Computed values

K12 O6 W1 (Im-3m, no. 229) by r2SCAN → contrast of the reflectance between polarisations at 633 nm 0 points, mean ε2 of the transitions between bands from 800 to 2500 nm 6.7, mean absorption of a small sphere in water from 700 to 1350 nm 30.3 μm² per μm³, mean absorption of a small sphere in water from 400 to 700 nm 14.6 μm² per μm³
Be2 S1 Se1 (P-4m2, no. 115) by HSE06 → theoretical least direct gap 3.61 eV, theoretical band gap with spin-orbit coupling 3.28 eV
Al7 Ge1 Sc3 Zn1 (I4/mmm, no. 139) by r2SCAN → phonon-limited resistivity at 300 K along the best direction in r2SCAN 14.34 μΩ cm
IrV(BO3)2 (R-3) by r2SCAN+U → density 6.58 g/cm³, energy above competing phases 51 meV/atom
C40 TaSi2 (P6422), (10-13) surface by r2SCAN → surface energy 2.32 J/m2
Mg17HgSi9 (R3) by r2SCAN → theoretical band gap 0.32 eV
Ti3O3N2 (Cmcm) by HSE06 → theoretical least direct gap 2.85 eV
Al6 Au2 Pt1 (Immm, no. 71), wavelength: 633, thickness: 10 by PBEsol → contrast of the reflectance between polarisations at 633 nm 0 points
Zr2V2C3 (C2/m), (101) surface by r2SCAN → work function 3.70 eV
C3 Li4 (C2/m, no. 12) by r2SCAN+rVV10 → energy of formation -0.10 eV/atom
As1 Cl2 Hf4 N4 (R-3m, no. 166), gap: HSE06, wavelength: 248, period: 100, width: 30, height: 150 by r2SCAN+rVV10, with independent particles → film's refractive index n at 248 nm 2.75, film's extinction coefficient k at 248 nm 1.37
B-Ta2O5 by r2SCANh → energy of formation -3.10 eV/atom; vs measured: Ta2O5 (phase not stated): formation enthalpy -488.8 kcal/mol (298 K, combustion calorimetry)
Ac4 As1 S3 (Cmmm, no. 65) by r2SCAN → least plasma energy over polarisations 4.41 eV, ratio of the second-greatest to the greatest of the three principal plasma energies 0.99, share of sunlight that a flat surface absorbs 42 %, transmittance of daylight through a film 200 nm thick 13 %, plasmonic quality −ε1/ε2 at 555 nm 0.00, reflectance at 555 nm 4 %
Mn1 N2 Nd2 (I4/mmm, no. 139) by SCAN → volume 16.8 Å³/atom
Nb6PtAl (Pm-3) by r2SCAN → shear modulus 85 GPa, Young's modulus 223 GPa
Ga1 Sc1 Si1 (Cmcm, no. 63) by PBEsol → density 4.66 g/cm³, energy above competing phases 67 meV/atom, states at Fermi level 0.51 per eV per atom
Cs2 Na1 Ni3 Rh1 Te6 (R-3m, no. 166) by r2SCAN → bulk modulus 33 GPa
Ga1 In3 Sb4 (I-42m, no. 121) by Boltzmann equation in r2SCAN+rVV10 → share of the lattice thermal conductivity that is tunnelling between modes at 300 K by the Boltzmann equation in r2SCAN 0.75 %, ratio of the best direction's lattice thermal conductivity to the worst's at 300 K by the Boltzmann equation in r2SCAN 1.10, lattice thermal conductivity in its worst direction at 300 K by the Boltzmann equation in r2SCAN 10.81 W/(m K), mean width of the phonons, as a share of their frequency, at 300 K by the Boltzmann equation in r2SCAN 0.90 %, mean lattice thermal conductivity in r2SCAN with dispersion forces at 300 K 11.57 W/(m K)
Ba1 Ir2 P2 (I4/mmm, no. 139) by r2SCAN, with independent particles → film's extinction coefficient k at 193 nm 1.70, film's refractive index n at 193 nm 1.87, thickness for an optical density of 3 at 193 nm 63 nm
C6 La2 Sr1 (P21, no. 4) by r2SCAN → density 4.79 g/cm³, energy above competing phases 11 meV/atom, cohesive energy 6.46 eV/atom
Cu1 Mg4 Rh1 (P4/mcc, no. 124) by r2SCAN → bulk modulus 60 GPa
Ag1 Na5 P2 (Pmn21, no. 31) by r2SCAN → theoretical band gap 1.22 eV
Al3 K1 P4 Sn1 (P3m1, no. 156), temperature: 300 by r2SCAN+rVV10 → lattice thermal conductivity along c at 300 K by the Boltzmann equation in r2SCAN 2.60 W/(m K)
Co2BeSi (Fm-3m), (331) surface by r2SCAN → work function 4.75 eV
AgInTeSe (I212121) by Meep, on r2SCAN+rVV10 with the gap of HSE06 → wire-grid extinction ratio at 248 nm 52.1 dB, wire-grid transmittance at 248 nm 42 %
Cl2 Hg1 Pt1 Te2 (P-3m1, no. 164) by r2SCAN+rVV10 → theoretical least direct gap 0.28 eV
LiZrSe2 (P63/mmc) by r2SCAN → volume 20.2 Å³/atom
Cs2 Mg8 Te9 (Pm-3m, no. 221) by r2SCAN+rVV10 → bulk modulus 17 GPa
BeSc2S4 (Fd-3m), (310) surface by r2SCAN → surface energy 0.69 J/m2
Ta2Ni3Si Laves phase(11-22) slab by r2SCAN → surface energy 2.70 J/m2
Zn4Sn3O10 (Pmn21) by r2SCAN → bulk modulus 169 GPa
Cu2In2Te3I2 (C2), (10-1) surface by r2SCAN+rVV10 → ionization energy 5.22 eV